Compound & Symmetry & Case & Method & Share of the ballistic conductance carried by surface states (over 75% of their weight within 5 Å of the surface) [%] \\
\hline
NiAl (nickel monoaluminide) & No. 221 & self-supporting film (orientation (110), thickness 3.04 nm), slab of 15 atomic layers, ordered O adlayer (8.6 atoms/nm²) on the top surface, 300 K, transport along [001], projected onto atomic spheres & r2SCAN meta-GGA & 4 \\